Relaxed structures from a DFT study of C on Si's site near the interface of SiO2 on Si3N4

They can include metastable forms and reference structures, such as a clean host or a free molecule. Learned potentials proposed many of the starting structures, and made any amorphous part.

A periodic cell (CH11N81O75Si96, charge -1, net moment 1 μB), relaxed in HSE06:
264
Lattice="11.3 0 0 0 11.3 0 0.0291 0.0511 25.4063" pbc="T T T"
O 6.387 10.234 0.185
N 1.9 6.503 0.265
Si 6.939 8.716 0.29
Si 3.201 9.806 0.311
O 8.944 5.958 0.376
N 10.761 7.858 0.412
O 10.463 10.609 0.397
Si 9.543 2.138 0.698
N 1.672 9.29 0.846
O 10.99 2.763 0.928
O 5.086 6.169 0.923
N 4.239 8.528 0.872
Si 1.158 1.943 1.031
Si 3.172 3.792 0.986
Si 5.99 4.85 1.065
N 3.77 11.202 1.085
N 8.264 3.075 1.264
Si 5.497 10.969 1.284
Si 10.006 6.629 1.389
N 6.18 1.138 1.548
N 4.89 3.559 1.51
O 2.578 2.4 1.763
N 9.144 0.817 1.909
N 11.199 5.514 1.93
Si 1.531 6.121 1.875
N 6.685 8.084 1.883
Si 10.567 11.136 1.96
Si 7.677 1.626 2.092
N 2.63 4.892 2.206
N 0.619 0.874 2.287
N 7.05 5.3 2.397
Si 5.079 8.528 2.418
Si 1.3 9.202 2.545
Si 5.38 2.274 2.593
Si 7.986 3.918 2.738
N 5.223 10.164 2.831
Si 7.387 6.928 2.932
N 9.147 7.088 2.891
H 10.278 9.009 2.939
N 10.973 9.744 2.876
Si 3.741 11.084 2.873
N 1.485 7.539 3.013
N 6.942 2.643 3.359
Si 10.971 4.609 3.384
H 3.59 7.046 3.449
N 2.383 10.193 3.493
N 4.284 1.312 3.61
N 0.857 3.431 3.729
N 9.458 3.865 3.67
Si 2.391 4.211 3.734
N 4.416 7.567 3.695
Si 0.686 1.706 3.827
H 9.676 1.765 4.023
N 10.445 1.324 4.496
Si 9.658 6.696 4.52
N 2.444 5.659 4.623
N 11.167 5.985 4.595
Si 1.354 6.895 4.647
N 6.827 7.36 4.577
N 1.941 1.147 4.917
N 3.422 3.524 4.939
Si 3.511 1.868 5.073
N 8.451 5.539 5.122
Si 5.243 7.207 5.145
Si 1.881 10.723 5.073
H 7.335 2.506 5.169
Si 9.027 3.985 5.391
N 0.319 10.41 5.671
Si 10.275 0.305 5.783
N 9.266 7.763 5.84
N 8.018 2.707 5.912
Si 3.292 4.981 5.881
Si 7.787 6.828 5.912
N 4.849 5.665 5.997
N 1.873 7.665 6.159
N 3.054 10.135 6.228
H 10.915 4.864 6.268
N 8.916 10.669 6.272
H 5.537 10.668 6.41
N 5.064 8.27 6.548
N 10.205 4.209 6.576
N 4.162 1.533 6.668
Si 3.349 8.512 6.761
Si 9.292 9.07 6.879
Si 4.261 11.13 6.95
N 10.721 0.831 7.332
N 2.267 5.15 7.315
Si 5.772 5.265 7.404
N 6.991 6.541 7.386
Si 0.354 10.627 7.37
Si 7.457 2.481 7.511
N 6.052 3.537 7.636
Si 1.829 6.776 7.691
N 7.691 9.147 7.734
Si 7.973 10.88 7.736
Si 6.32 8.123 7.832
N 6.791 0.858 7.904
N 10.759 9.273 7.944
N 1.629 0.195 8.139
Si 4.669 2.537 8.062
Si 10.258 3.77 8.186
N 0.592 3.14 8.261
N 3.155 7.679 8.296
Si 0.534 1.48 8.406
N 8.92 2.703 8.47
Si 1.962 4.058 8.591
N 4.21 10.838 8.685
N 4.888 5.537 8.828
N 3.267 3.086 8.869
N 0.593 6.943 8.914
Si 5.658 0.363 9.216
N 8.868 11.151 9.179
Si 0.25 8.591 9.281
Si 4.287 7.012 9.415
Si 2.596 10.959 9.42
N 10.228 4.845 9.532
N 5.612 8.139 9.453
Si 9.407 1.45 9.551
H 5.271 4.983 9.584
N 5.089 1.85 9.692
N 1.699 9.536 9.858
N 11.085 1.26 9.966
H 9.348 4.888 10.022
N 1.713 4.827 10.131
Si 0.248 5.729 10.162
N 6.46 10.647 10.293
Si 3.561 2.289 10.395
N 2.407 0.986 10.66
Si 8.047 11.181 10.666
Si 5.877 9.128 10.829
N 10.911 8.669 10.877
N 8.449 1.575 10.96
N 3.864 6.484 11.019
H 8.802 7.031 11.015
Si 2.924 5.014 11.324
Si 0.653 0.853 11.36
Si 1.176 9.201 11.45
N 3.658 3.465 11.701
Si 9.977 7.524 11.746
N 11.171 6.239 11.812
O 7.063 8.739 11.912
N 4.49 9.149 11.914
N 8.708 10.762 12.226
Si 3.77 7.621 12.307
N 0.95 10.666 12.264
N 2.043 8.007 12.39
Si 9.084 1.176 12.473
N 10.794 1.587 12.598
O 2.229 5.405 12.757
Si 1.153 6.607 12.913
O 5.586 4.714 12.968
Si 7.455 9.926 12.997
N 6.103 11.045 13.03
Si 4.497 3.512 13.254
N 9.6 8.144 13.303
Si 4.635 10.217 13.308
H 10.172 8.957 13.505
O 3.286 11.094 13.497
O 8.025 1.659 13.636
O 5.38 2.216 13.59
N 4.658 7.043 13.758
Si 1.725 10.734 13.774
Si 6.508 1.14 13.937
Si 5.997 5.942 13.937
O 7.449 6.727 13.911
Si 0.104 1.854 14.15
O 1.091 3.116 14.309
O 0.844 6.882 14.498
Si 8.415 7.92 14.52
O 0.999 0.585 14.599
O 3.555 3.698 14.61
O 1.518 9.426 14.669
N 7.582 9.428 14.654
N 4.868 9.54 14.902
O 10.207 1.986 15.206
Si 4.529 7.914 15.247
O 6.175 5.155 15.356
Si 1.537 8.021 15.447
O 6.417 0.531 15.455
Si 2.222 3.291 15.471
Si 6.298 10.197 15.639
O 3.056 7.629 15.822
O 9.141 7.722 15.949
O 2.417 1.883 16.306
O 5.635 7.398 16.346
O 1.576 4.389 16.529
Si 6.331 5.967 16.743
Si 10.244 1.936 16.811
O 10.556 5.818 16.936
O 0.843 8.252 16.878
O 8.765 1.53 17.247
O 0.106 0.95 17.324
O 7.835 6.098 17.338
Si 9.313 6.793 17.262
O 6.151 10.012 17.26
Si 1.713 0.894 17.438
O 10.581 3.362 17.432
Si 0.238 4.644 17.458
O 2 10.572 17.535
O 5.484 5.139 17.801
Si 1.25 9.233 18.12
O 4.671 2.832 18.548
Si 7.984 1.823 18.618
O 7.277 3.278 18.623
O 9.642 7.535 18.674
Si 5.853 10.801 18.659
O 4.402 0.195 18.841
O 6.855 0.728 18.766
O 2.271 1.572 18.801
Si 5.812 3.946 18.828
O 11.129 9.678 18.759
O 0.595 4.921 18.994
O 2.12 8.351 19.193
Si 3.819 1.653 19.264
Si 9.999 8.85 19.576
O 9.041 1.596 19.804
O 8.598 9.611 19.796
O 6.078 9.863 19.964
O 5.796 4.669 20.261
O 3.825 6.497 20.268
Si 2.514 7.439 20.505
Si 0.754 4.92 20.603
O 3.861 2.057 20.824
O 1.843 3.78 20.941
O 1.304 6.422 20.926
Si 7.415 9.861 20.892
O 10.625 8.726 21.077
Si 4.843 5.602 21.183
Si 9.045 0.995 21.306
O 10.685 4.532 21.42
O 7.734 11.334 21.547
O 10.317 11.341 21.549
Si 3.135 3.205 21.717
O 2.905 8.449 21.713
O 7.304 8.709 22.015
O 4.048 4.495 22.06
O 5.743 6.589 22.063
Si 10.901 9.954 22.141
O 9.162 2.338 22.191
O 1.181 10.277 22.307
Si 10.144 3.556 22.64
Si 6.815 7.436 22.925
Si 2.227 9.219 22.958
O 2.733 2.417 23.052
O 0.169 2.897 23.259
O 8.065 6.466 23.281
O 10.188 9.537 23.519
O 9.298 4.324 23.777
O 1.248 8.208 23.751
Si 1.488 2.468 24.054
O 3.659 6.865 24.144
O 3.238 9.864 24.057
N 6.172 7.897 24.434
Si 8.272 5.37 24.475
H 9.382 1.677 24.746
C 2.824 5.934 24.745
O 1.298 1.151 24.988
O 6.84 4.81 25.02
O 3.554 4.872 25.092
Si 10.013 9.296 25.11
Si 4.779 7.342 25.233
O 1.79 3.449 25.313
Si 1.115 7.999 25.338
O 8.5 8.895 25.348

A periodic cell (CH11N81O75Si96, charge -1, net moment 1 μB), relaxed in HSE06:
264
Lattice="11.3 0 0 0 11.3 0 0.0291 0.0511 25.4063" pbc="T T T"
O 6.389 10.212 0.185
N 1.92 6.506 0.31
Si 6.926 8.686 0.288
Si 3.213 9.785 0.301
O 9.019 5.906 0.354
N 10.774 7.856 0.43
O 10.455 10.598 0.373
Si 9.514 2.202 0.735
Si 1.064 2.151 0.823
O 5.09 6.061 0.868
N 4.242 8.483 0.865
N 1.688 9.28 0.853
O 10.875 2.893 1.148
Si 3.388 3.902 1.139
Si 6.12 4.836 1.067
N 3.785 11.186 1.067
N 8.189 3.074 1.295
Si 5.506 10.953 1.285
O 2.584 2.526 1.396
Si 10.034 6.618 1.393
N 6.202 1.108 1.595
N 5.019 3.576 1.593
N 9.171 0.828 1.891
Si 1.56 6.138 1.923
N 6.666 8.051 1.881
Si 10.642 11.195 1.902
N 11.238 5.53 1.962
Si 7.7 1.596 2.129
N 0.688 0.967 2.169
N 2.713 4.951 2.297
N 7.109 5.307 2.421
Si 5.07 8.514 2.421
Si 1.311 9.216 2.548
Si 5.434 2.25 2.646
Si 8.001 3.901 2.79
N 5.211 10.153 2.831
Si 3.732 11.091 2.85
Si 7.41 6.939 2.948
N 9.168 7.098 2.889
H 10.287 9.104 2.927
N 11.009 9.811 2.858
N 1.496 7.559 3.05
N 6.979 2.603 3.425
Si 10.994 4.597 3.385
H 3.591 7.039 3.482
N 2.391 10.208 3.489
N 4.243 1.348 3.579
Si 0.722 1.706 3.748
N 0.907 3.439 3.715
N 9.485 3.856 3.696
N 4.425 7.557 3.709
Si 2.404 4.254 3.812
H 9.72 1.769 3.997
N 10.491 1.307 4.446
Si 9.676 6.698 4.517
N 11.181 5.981 4.61
N 6.844 7.373 4.587
N 2.449 5.689 4.695
Si 1.351 6.918 4.685
N 1.946 1.154 4.898
N 3.434 3.542 4.99
Si 3.504 1.88 5.082
N 8.461 5.543 5.121
Si 1.895 10.733 5.07
H 7.388 2.493 5.183
Si 5.259 7.216 5.158
Si 9.053 3.997 5.415
N 0.336 10.407 5.668
Si 10.305 0.316 5.758
N 9.286 7.768 5.837
N 8.06 2.709 5.935
Si 3.314 5.002 5.935
Si 7.808 6.837 5.917
N 4.876 5.675 6.016
N 1.867 7.691 6.194
N 3.072 10.143 6.222
H 10.917 4.912 6.3
N 8.939 10.682 6.26
H 5.556 10.676 6.409
N 10.216 4.247 6.607
N 5.075 8.279 6.558
N 4.175 1.535 6.665
Si 3.36 8.525 6.777
Si 9.309 9.081 6.87
Si 4.279 11.133 6.947
N 10.739 0.846 7.312
N 2.286 5.17 7.354
Si 5.802 5.271 7.418
N 7.015 6.551 7.393
Si 0.364 10.635 7.365
Si 7.478 2.487 7.524
N 6.072 3.541 7.64
Si 1.839 6.793 7.719
N 7.706 9.159 7.722
Si 7.993 10.892 7.726
Si 6.339 8.133 7.836
N 6.807 0.865 7.902
N 10.767 9.284 7.945
N 1.639 0.2 8.136
Si 4.684 2.542 8.063
Si 10.272 3.782 8.209
N 0.605 3.149 8.271
N 3.173 7.691 8.313
Si 0.544 1.487 8.399
N 8.937 2.712 8.487
Si 1.972 4.064 8.612
N 4.222 10.841 8.681
N 4.914 5.541 8.839
N 3.282 3.091 8.871
N 0.6 6.953 8.932
Si 5.672 0.365 9.213
N 8.882 11.158 9.175
Si 0.251 8.604 9.287
Si 4.307 7.015 9.423
Si 2.605 10.964 9.418
N 5.631 8.143 9.455
Si 9.419 1.454 9.559
N 10.237 4.856 9.553
H 5.289 4.984 9.596
N 5.102 1.851 9.69
N 1.703 9.545 9.859
N 11.098 1.26 9.961
N 1.72 4.83 10.149
H 9.369 4.866 10.066
Si 0.258 5.738 10.18
N 6.473 10.648 10.29
Si 3.575 2.292 10.396
N 2.42 0.989 10.657
Si 8.059 11.178 10.662
Si 5.886 9.132 10.83
N 10.917 8.677 10.885
N 8.456 1.573 10.964
N 3.877 6.485 11.023
H 8.811 7.036 11.025
Si 2.937 5.017 11.334
Si 0.664 0.853 11.357
Si 1.186 9.206 11.453
N 3.672 3.468 11.702
N 11.179 6.246 11.825
Si 9.984 7.532 11.757
O 7.067 8.737 11.913
N 4.493 9.153 11.908
N 8.715 10.756 12.223
Si 3.779 7.624 12.308
N 0.963 10.67 12.265
N 2.052 8.009 12.391
Si 9.093 1.168 12.475
N 10.8 1.585 12.591
O 2.243 5.411 12.766
Si 1.164 6.611 12.92
O 5.599 4.717 12.961
Si 7.458 9.926 12.995
N 6.106 11.045 13.026
Si 4.514 3.514 13.253
N 9.606 8.148 13.313
Si 4.634 10.221 13.303
H 10.18 8.958 13.522
O 3.288 11.104 13.501
O 8.039 1.644 13.644
O 5.399 2.219 13.583
N 4.662 7.04 13.757
Si 1.727 10.738 13.78
Si 6.516 1.135 13.937
Si 6.004 5.943 13.937
O 7.454 6.729 13.913
Si 0.115 1.862 14.138
O 1.135 3.101 14.258
O 0.849 6.885 14.501
Si 8.415 7.924 14.524
O 0.977 0.575 14.604
O 3.578 3.697 14.611
O 1.528 9.426 14.67
N 7.58 9.43 14.651
N 4.863 9.533 14.89
O 10.228 2.055 15.194
Si 4.529 7.909 15.246
O 6.177 5.149 15.352
O 6.41 0.526 15.453
Si 2.232 3.284 15.451
Si 1.54 8.022 15.451
Si 6.289 10.191 15.629
O 3.058 7.627 15.826
O 9.13 7.735 15.959
O 2.406 1.876 16.29
O 5.633 7.387 16.343
O 1.564 4.383 16.489
Si 6.329 5.956 16.743
Si 10.236 1.957 16.799
O 10.538 5.804 16.891
O 0.835 8.247 16.876
O 8.741 1.567 17.193
O 6.117 9.988 17.241
O 0.082 0.942 17.295
O 7.834 6.089 17.335
Si 9.31 6.784 17.254
Si 1.689 0.89 17.421
Si 0.236 4.651 17.43
O 10.594 3.358 17.467
O 1.977 10.569 17.527
O 5.489 5.125 17.803
Si 1.232 9.23 18.12
O 4.655 2.815 18.516
Si 7.964 1.793 18.581
Si 5.815 10.783 18.633
O 6.827 0.703 18.706
O 7.262 3.251 18.651
O 9.651 7.512 18.671
O 4.371 0.186 18.828
O 2.243 1.572 18.781
Si 5.794 3.923 18.829
O 11.107 9.672 18.753
O 0.614 4.984 18.947
Si 3.793 1.65 19.244
O 2.104 8.351 19.194
Si 9.978 8.84 19.568
O 9.04 1.483 19.732
O 8.56 9.574 19.774
O 6.035 9.826 19.924
O 5.744 4.637 20.264
O 3.795 6.489 20.301
Si 2.485 7.438 20.512
Si 0.72 4.939 20.561
O 3.832 2.065 20.798
O 1.816 3.807 20.892
O 1.261 6.437 20.927
Si 7.365 9.821 20.857
O 10.591 8.744 21.074
Si 4.804 5.566 21.202
Si 8.949 0.974 21.269
O 10.619 4.538 21.319
O 7.647 11.302 21.501
O 10.22 0.048 21.619
Si 3.073 3.188 21.699
O 2.871 8.46 21.712
O 7.258 8.673 21.988
O 8.917 2.391 22.052
O 4 4.463 22.077
O 5.736 6.525 22.085
Si 10.844 9.958 22.159
O 1.127 10.275 22.333
Si 10.039 3.503 22.479
O 11.297 2.592 22.864
Si 6.809 7.4 22.916
O 2.602 2.369 22.983
Si 2.193 9.224 22.96
O 8.092 6.47 23.27
O 10.149 9.479 23.525
O 9.339 4.3 23.705
O 1.255 8.184 23.766
Si 1.249 2.407 23.86
O 3.231 9.844 24.05
O 3.664 6.738 24.165
Si 8.344 5.354 24.436
N 6.164 7.862 24.429
H 9.457 1.775 24.761
C 2.769 5.88 24.782
O 1.117 1.154 24.902
O 1.237 3.507 25
O 6.915 4.798 25.003
O 3.377 4.723 25.106
Si 10.001 9.275 25.122
Si 4.778 7.284 25.228
Si 1.122 7.993 25.352
O 8.496 8.848 25.383

A periodic cell (CH11N81O75Si96, charge -2), relaxed in HSE06:
264
Lattice="11.3 0 0 0 11.3 0 0.0291 0.0511 25.4063" pbc="T T T"
Si 1.015 8.063 0.019
O 6.341 10.284 0.201
Si 6.869 8.746 0.267
Si 3.135 9.935 0.334
O 8.969 5.939 0.371
O 10.392 10.671 0.41
O 1.81 6.749 0.483
N 10.686 7.952 0.477
O 4.871 6.171 0.634
Si 9.538 2.227 0.732
N 4.187 8.629 0.883
N 1.616 9.407 0.919
O 10.972 2.873 0.991
Si 3.177 3.861 0.996
Si 5.906 4.976 1.005
N 3.74 0.006 1.144
Si 1.135 2.042 1.081
N 8.234 3.146 1.257
Si 5.464 11.029 1.302
Si 9.966 6.688 1.397
N 6.155 1.201 1.572
N 4.872 3.654 1.551
O 2.551 2.511 1.831
N 6.609 8.11 1.865
N 9.133 0.911 1.957
N 11.18 5.603 1.965
Si 1.487 6.25 1.955
Si 10.541 11.201 1.958
Si 7.651 1.706 2.096
N 2.613 5.008 2.182
N 0.583 0.953 2.32
N 6.967 5.393 2.354
Si 5.024 8.593 2.401
Si 5.358 2.351 2.609
Si 1.262 9.3 2.6
Si 7.928 4.012 2.709
Si 7.329 6.995 2.923
N 9.088 7.128 2.899
N 10.928 9.84 2.923
N 5.205 10.219 2.857
Si 3.732 11.149 2.905
H 10.242 9.095 2.961
N 1.437 7.641 3.103
N 6.917 2.731 3.361
Si 10.937 4.67 3.389
H 3.497 7.184 3.48
N 2.364 10.276 3.535
N 4.271 1.377 3.639
N 9.411 3.95 3.645
N 0.831 3.504 3.737
Si 2.371 4.277 3.7
N 4.376 7.625 3.694
H 9.648 1.621 3.913
Si 0.65 1.782 3.857
N 10.408 1.428 4.548
Si 9.603 6.73 4.521
N 2.393 5.714 4.627
N 11.118 6.036 4.625
N 6.784 7.408 4.581
Si 1.299 6.951 4.694
N 3.399 3.589 4.921
N 1.905 1.222 4.955
Si 3.483 1.935 5.078
N 8.398 5.569 5.138
Si 5.198 7.264 5.14
Si 1.855 10.795 5.101
H 7.293 2.545 5.165
Si 8.989 4.01 5.368
N 0.294 10.456 5.688
Si 10.252 0.353 5.793
N 9.216 7.8 5.844
N 7.978 2.739 5.909
Si 3.255 5.031 5.869
Si 7.738 6.866 5.912
N 4.81 5.72 6.001
N 1.839 7.708 6.199
H 10.869 4.896 6.251
N 3.02 10.182 6.254
N 8.892 10.709 6.275
H 5.51 10.72 6.395
N 10.17 4.229 6.56
N 5.028 8.321 6.557
N 4.136 1.584 6.675
Si 3.317 8.559 6.785
Si 9.255 9.104 6.879
Si 4.24 11.177 6.948
N 2.245 5.182 7.32
N 10.687 0.865 7.35
Si 5.738 5.305 7.398
N 6.952 6.584 7.392
Si 0.319 10.66 7.383
Si 7.429 2.518 7.507
N 6.025 3.577 7.637
Si 1.814 6.804 7.71
N 7.656 9.19 7.738
Si 7.947 10.92 7.736
Si 6.286 8.165 7.834
N 6.765 0.894 7.907
N 10.723 9.302 7.952
N 1.598 0.226 8.149
Si 4.646 2.576 8.065
Si 10.229 3.798 8.17
N 0.566 3.172 8.256
N 3.138 7.707 8.317
Si 0.509 1.513 8.414
N 8.891 2.734 8.474
Si 1.938 4.085 8.587
N 4.19 10.874 8.684
N 4.862 5.562 8.831
N 3.24 3.11 8.874
N 0.571 6.969 8.921
Si 5.636 0.396 9.219
N 8.84 11.187 9.183
Si 0.225 8.616 9.279
Si 4.27 7.035 9.424
Si 2.575 10.985 9.417
N 10.206 4.871 9.521
N 5.589 8.169 9.46
Si 9.383 1.483 9.557
H 5.253 5.005 9.58
N 5.069 1.884 9.693
N 1.681 9.558 9.851
N 11.065 1.291 9.975
H 9.322 4.926 10.004
N 1.692 4.848 10.131
Si 0.226 5.748 10.159
N 6.432 10.68 10.303
Si 3.539 2.31 10.394
N 2.39 1.004 10.663
Si 8.022 11.208 10.67
Si 5.86 9.153 10.836
N 10.9 8.69 10.88
N 8.43 1.601 10.973
N 3.853 6.491 11.022
H 8.789 7.058 11.018
Si 2.908 5.024 11.321
Si 0.638 0.864 11.362
Si 1.171 9.211 11.445
N 3.644 3.478 11.7
Si 9.969 7.544 11.746
N 11.152 6.251 11.807
O 7.057 8.756 11.901
N 4.481 9.151 11.93
N 8.695 10.774 12.22
Si 3.763 7.62 12.313
N 0.956 10.674 12.26
N 2.032 8.008 12.381
Si 9.073 1.183 12.48
N 10.781 1.586 12.601
O 2.211 5.409 12.753
O 5.595 4.717 12.916
Si 1.137 6.611 12.905
Si 7.457 9.925 13
N 6.097 11.034 13.05
Si 4.509 3.52 13.239
N 9.612 8.162 13.304
Si 4.633 10.2 13.339
H 10.185 8.973 13.51
O 3.284 11.077 13.534
O 5.388 2.219 13.579
O 8.021 1.648 13.657
N 4.663 7.026 13.748
O 7.46 6.752 13.845
Si 1.715 10.72 13.779
Si 6.024 5.943 13.887
Si 6.5 1.132 13.953
Si 0.105 1.844 14.149
O 1.14 3.071 14.258
O 0.825 6.87 14.487
Si 8.429 7.91 14.517
O 0.957 0.549 14.603
O 3.577 3.711 14.598
O 1.507 9.402 14.656
N 7.602 9.422 14.655
N 4.888 9.5 14.921
O 10.224 2.023 15.212
O 6.265 5.13 15.273
Si 4.534 7.87 15.256
Si 2.249 3.246 15.445
Si 1.526 8 15.442
O 6.403 0.515 15.468
Si 6.319 10.173 15.648
O 3.047 7.601 15.797
O 9.139 7.653 15.941
O 2.476 1.816 16.228
O 5.613 7.299 16.353
O 1.564 4.306 16.511
Si 6.351 5.87 16.706
Si 10.279 1.887 16.817
O 10.561 5.749 16.945
O 0.83 8.223 16.864
O 0.17 0.912 17.27
O 8.823 1.413 17.252
O 7.835 6.049 17.343
Si 9.323 6.737 17.273
O 6.221 9.952 17.259
Si 1.775 0.834 17.383
O 10.575 3.302 17.48
Si 0.247 4.576 17.475
O 2.034 10.509 17.512
O 5.517 4.897 17.644
Si 1.294 9.164 18.128
Si 8.073 1.726 18.643
O 7.387 3.191 18.631
O 2.347 1.548 18.709
O 9.678 7.481 18.67
Si 5.914 10.739 18.662
O 4.454 0.121 18.77
O 6.912 0.665 18.782
O 4.778 2.778 18.819
Si 5.943 3.9 18.843
O 11.188 9.606 18.797
O 0.653 4.833 18.995
O 2.186 8.232 19.122
Si 3.853 1.535 19.302
Si 10.054 8.776 19.616
O 9.146 1.482 19.807
O 8.643 9.535 19.79
O 6.131 9.822 19.972
O 6.086 4.898 20.093
O 3.857 6.367 20.247
Si 2.571 7.359 20.488
Si 0.81 4.852 20.612
O 3.694 1.712 20.883
O 1.338 6.358 20.898
Si 7.475 9.796 20.899
O 1.9 3.719 20.974
Si 4.96 5.514 21.1
O 10.65 8.63 21.113
Si 9.189 0.882 21.32
O 10.719 4.474 21.403
O 10.473 11.248 21.547
O 2.942 8.393 21.631
O 7.853 11.248 21.564
Si 3.184 3.038 21.682
O 4.381 4.104 21.656
O 7.291 8.635 21.992
O 5.723 6.482 22.126
O 9.259 2.247 22.19
Si 11.062 9.846 22.186
O 1.325 10.039 22.359
Si 10.165 3.524 22.636
Si 6.781 7.402 22.942
O 2.773 2.417 23.108
Si 2.463 8.922 23.13
O 0.198 2.934 23.301
O 8.067 6.474 23.298
O 10.175 9.561 23.523
O 9.262 4.295 23.739
N 3.413 5.176 23.691
O 1.152 8.184 23.848
O 3.55 7.737 23.887
Si 1.517 2.508 24.088
O 3.108 10.117 24.128
N 6.147 7.913 24.431
Si 8.274 5.367 24.469
C 3.575 4.726 24.737
H 9.416 1.734 24.79
O 6.83 4.843 25.021
O 1.286 1.23 25.064
Si 4.58 7.528 25.065
Si 9.951 9.354 25.103
O 1.772 3.526 25.349
O 8.437 8.958 25.35
